DFT results

formula, space group, system, functional, remark, defect formation enthalpy ΔHf [eV]
LaYNiCu, Amm2, "neutral Ni antisite on the Cu site (Ni_{Cu}), pure-element reservoirs, 24-atom supercell", MACE-MPA-0 (machine-learned potential), -, -0.4
YMnGeO5, P-1, "neutral Y vacancy (V_{Y}), pure-element reservoirs, 32-atom supercell", mBEEF, doubtful: it includes the strain energy of another functional's geometry, 9.7
HfRh6Al5, C2/m, "neutral Hf antisite on the Al site (Hf_{Al}) (site 2 of 3), pure-element reservoirs, 36-atom supercell", r²SCAN, -, 0.9
In3Ga5Se6S2, Pm, "neutral In antisite on the Ga site (In_{Ga}) (site 2 of 5), pure-element reservoirs, 32-atom supercell", r2SCAN+D3(BJ), -, 0.1
ordered W0.375Mo0.625, P4mm, "neutral H interstitial (H_{i}), 32-atom supercell, W-rich conditions", r²SCAN, -, 0.7
Sc3Cu4Si4, C2/m, "neutral Cu vacancy (V_{Cu}), pure-element reservoirs, 33-atom supercell", PBEsol, -, 1.5
Ca6NiAs2, P-62m, "neutral Ca vacancy (V_{Ca}) (11-fold site), pure-element reservoirs, 27-atom supercell", r2SCAN+rVV10, -, 0.9
RbK3Cu2As2, Pm, "neutral As vacancy (8-fold site), 32-atom cell, from the pure elements", LDA, doubtful: it includes the strain energy of another functional's geometry, 3.7
BaMg8Al4, I4/mmm, "neutral Ba self-interstitial (Ba_{i}), pure-element reservoirs, 52-atom supercell", optB88-vdW, doubtful: it includes the strain energy of another functional's geometry, 3.0
InGa2Te3, -, "neutral Te vacancy (site 2 of 6) in a sheet, 36-atom cell, from the pure elements", SevenNet-0+D3(BJ) (machine-learned potential), -, 1.7
ScAgSn2Se4, P2/m, "neutral Sc-on-Sn antisite (site 2 of 2), 32-atom cell, from the pure elements", HSE06, doubtful: it includes the strain energy of another functional's geometry, -3.0
Ba2Ga3Al4Ge, P-4m2, "neutral Ga antisite on the Al site (Ga_{Al}) (site 3 of 3), pure-element reservoirs, 40-atom supercell", PBEsol, -, -0.2